{"compound": "HfN", "space_group": "Fm-3m", "system": "dissolved Li, rich limits set by the pure elements or spontaneous vacancies, ignoring other compounds", "method": "RPBE on r2SCAN geometries", "remark": "the same calculation in r2SCAN missed its lab check", "Hf-rich equilibrium activation enthalpy of diffusion via V_Hf, with its most stable site as the zero of energy [eV]": 4.17, "N-rich equilibrium activation enthalpy of diffusion via V_Hf, with its most stable site as the zero of energy [eV]": 3.40}